Computed values

formula & symmetry & case & method & result & measured \\
\hline
Nb$_{5}$Ru$_{2}$Ta$_{5}$ & P2/c, No. 13 & 2:2 superlattice & r2SCAN & density ρ 12.68 g/cc; mean NN distance 2.779 Å; lattice parameter along the a axis 6.487 Å; length of lattice vector b 6.503 Å; cell parameter along the c axis 10.31 Å; interaxial angle β in the conventional cell 108.8 ° & - \\
NbSe$_{2}$ & P6$_{3}$mc, No. 186 & - & r2SCAN+D3(BJ) & density ρ 6.296 g/cc; mean NN distance 2.597 Å; lattice parameter along the a axis 3.476 Å; cell parameter along the c axis 12.65 Å; average nearest-neighbor distance around Se (CN = 3) 2.598 Å & NbSe2 (2H, P63/mmc): density 6.3 g/cm³ \\